Relaxed structures from a DFT study of the gas-phase abstraction Ru(CH2CHCHCH2)(PhEt) + NH2 → Ru(cyclo[C(CHCH3)CHCHCHCHCH])(CH2CHCHCH2) + NH3; PhEt: ethylbenzene

They can include metastable forms and fragments. Learned potentials proposed many of the starting structures.

The reactants' complex (12 C, 18 H, 1 N and 1 Ru atoms, doublet), relaxed in ωB97X-D3(BJ):
32
pbc="F F F"
Ru -0.485 0.546 0.698
C 1.492 1.222 1.136
H 2.271 0.472 1.316
H 1.83 2.047 0.497
C 0.604 1.504 2.233
H 0.711 1.052 3.224
C -0.551 2.276 1.913
H -1.343 2.418 2.655
C -0.684 2.674 0.538
H -1.652 3.092 0.24
H 0.165 3.148 0.033
C 1.142 -3.085 -1.774
H 2.096 -3.4 -2.224
H 0.387 -3.038 -2.575
H 0.826 -3.865 -1.062
C 1.286 -1.727 -1.08
H 1.618 -0.963 -1.8
H 2.057 -1.781 -0.295
C -0.015 -1.28 -0.459
C -0.93 -0.484 -1.2
H -0.679 -0.173 -2.215
C -2.149 -0.057 -0.591
H -2.816 0.609 -1.143
C -2.483 -0.439 0.73
H -3.405 -0.08 1.189
C -1.548 -1.2 1.485
H -1.759 -1.45 2.527
C -0.338 -1.642 0.881
H 0.389 -2.205 1.471
N 1.345 1.659 -2.436
H 1.718 2.616 -2.398
H 0.9 1.533 -1.513
